Calculated properties

DFT-r2SCAN run on ordered Mg₀.₅Hg₀.₅O in No. 166, [0001] axis strained uniaxially by -1.2% finished: energy relative to the unstrained cell = 2.528 meV/atom, uniaxial stress, positive in tension = -4.910 GPa
DFT-r2SCAN run on ZnZrF6 in R-3, +1.6% uniaxial strain along [0001], other dimensions held finished: energy relative to the unstrained cell = -2.376 meV/atom, uniaxial stress, positive in tension = 1.087 GPa
DFT-r2SCAN run on orthorhombic tridymite (SiO₂) in No. 20, (100) plane strained biaxially by -2% finished: energy relative to the unstrained cell = 3.543 meV/atom, mean in-plane stress, positive in tension = -1.987 GPa
revTPSS run on Zn₂MgSeTe₂ in No. 156, [0001] axis strained uniaxially by +3.6% finished: energy relative to the unstrained cell = 6.881 meV/atom, uniaxial stress, positive in tension = 2.549 GPa